MgBe2Te3 (space group Cc), (101) surface | r²SCAN+rVV10 | surface energy γ: 0.48 J/m2
hexagonal SrGaAsO (space group P6_3mc), (11-20) surface | r2SCAN | surface energy γ: 0.75 J/m2
orthorhombic W3B2 (space group Cmmm), (041) surface | r2SCAN | surface energy γ: 3.07 J/m2
orthorhombic LiSc2O3 (space group Cmmm), (001) surface | r2SCAN | surface energy γ: 1.15 J/m2